At the r2SCAN+rVV10 level, SrPtSb2 in Cmcm shows a color coordinate L* of 73, a CIELAB a* of 2, a b* (CIELAB color) of 1 and a chroma C* of 2.
At the r2SCAN shifted to the HSE06 gap+SOC level, CsKSn2Bi2 in P3m1 shows a n_o(589 nm) of 4.04 and a refractive index at 589 nm for light polarized along c of 3.11.
According to r2SCAN+U, Ti2TaO6 in C2/m has a hole effective mass along b of 2.0 mₑ, a hole effective mass along a direction 11° from [10−1] of 8.8 mₑ and a hole effective mass along a direction 18° from [101] of 18 mₑ.
According to r²SCAN, TaRh2 in I41/amd has an Im ε_inter at ħω = 3 eV of 28 and an Im ε_inter at ħω = 5 eV of 13.
According to HSE, PdP3O9 in Cc has a computed VBM–CBM gap of 2.4 eV.
According to r2SCAN+SOC, Tl2CeSb2S6 in C2/m has a bandgap (r2SCAN, SOC included) of 0.59 eV.
At the r²SCAN level, RhGa6 in C2/c shows an Im ε_inter at ħω = 3 eV of 21 and an Im ε_inter at ħω = 5 eV of 7.9.
According to r²SCAN, SnS2 in Fd-3m has a Sn 5s electron count per atom (filled states) of 1.2, a VBM-referenced center of mass of the occupied Sn 5s partial DOS of -7.41 eV, a Sn 5p electron count per atom (filled states) of 2.0, a S 3p electron count per atom (filled states) of 4.5 and a VBM-referenced center of mass of the occupied S 3p partial DOS of -1.83 eV.
According to r²SCAN, La3Ir2Al4 in C2/m has a shortest Ir–Al bond length of 2.46 Å, a shortest La–Ir bond length of 3.07 Å and a shortest La–Al bond length of 3.27 Å.
At the r²SCAN level, BaBe2CdH8 in P-3m1 shows a hole eff. mass (ab plane) of 6.2 mₑ and a hole effective mass along the c axis of 0.96 mₑ.
At the r2SCAN+rVV10 level, NaLiGeSe3 in Cmcm shows a volume of 23 Å3/atom.
At the r2SCAN shifted to the HSE06 gap+SOC level, SrCa2PbSe4 in P2/m shows a computed optical absorption onset relative to E_g of 0.11 eV, a direct-transition absorption onset at α = 10 × 10⁴ cm⁻¹ of 3.03 eV, a direct absorption coefficient at 589 nm of 0.00 per μm and a limiting efficiency of a 0.5-micrometre-thick solar cell based on the direct absorption spectrum of 10.8 %.